First-principles data

clean (100) surface of TiN, TiBr4 adsorbed on a full inhibitor layer of butanethiol (bound by BuSH → C4H9S* + ½ H2; 5.6 per nm²), less one molecule per cell,, supercell area of 1.78 nm² / r2SCAN+rVV10 (remark: not checked against measurements; the reference layer relaxed to a lower form) / molecular ΔE_ads (negative for binding): -0.49 eV